{"formula": "LaBe13 intermetallic", "sg": "Fm-3c, cubic", "xc": "DFT-r2SCAN", "wavelength (dip in reflectance) [nm]": 520, "reflectance (dip in reflectance) [%]": 44}